Simulation summary

Ca₃STe₂ in P-3m1 by AM05 → C13 29.39 GPa, C33 74.19 GPa, C44 35.71 GPa, Hill-averaged Poisson ratio 0.234, longitudinal wave velocity of the polycrystalline aggregate 4.544 km/s, isotropic aggregate VS 2.677 km/s
BeHgZn₂S₄ (beryllium mercury zinc sulfide) in R3m by DFT-PBEsol → C13 50.42 GPa, C33 157.3 GPa, C44 28.35 GPa, Hill-averaged Poisson ratio 0.320, longitudinal wave velocity of the polycrystalline aggregate 4.793 km/s, isotropic aggregate VS 2.467 km/s
MgLa₂Te₄ (magnesium lanthanum telluride) in R-3m by r2SCAN+D3(BJ) → C13 14.21 GPa, C33 37.77 GPa, C44 8.01 GPa, Hill-averaged Poisson ratio 0.297
intermetallic VPd₃ in P6₃/mmc by rVV10 → C13 117.6 GPa, C33 309.2 GPa, C44 41.62 GPa, largest on-site spin moment 1.064 μ_B, MAE (positive for easy axis) -0.083 meV per atom, magneto-crystalline anisotropy energy (MAE) per volume (positive values favour an easy axis) -0.884 MJ/m³